Simulation summary

francium thallium niobium oxide Fr<sub>2</sub>TlNbO<sub>4</sub> in I-4 by DFT (r2SCAN) → V<sub>zz</sub>(O) -0.93 ×10²¹ V/m², EFG asymmetry parameter η at the O site 0.38, O quadrupolar coupling magnitude 0.574 MHz, highest pure quadrupole resonance frequency of oxygen 0.168 MHz
C<sub>11</sub>H<sub>14</sub>ClN<sub>3</sub>O<sub>2</sub>S in P-1 by r2SCAN+rVV10 → V<sub>zz</sub>(S) 18.4 ×10²¹ V/m², EFG asymmetry parameter η at the S site 0.81, S quadrupolar coupling magnitude 30.8 MHz, highest pure quadrupole resonance frequency of sulfur 17.0 MHz, V<sub>zz</sub>(Cl) 35.0 ×10²¹ V/m², EFG asymmetry parameter η at the Cl site 0.14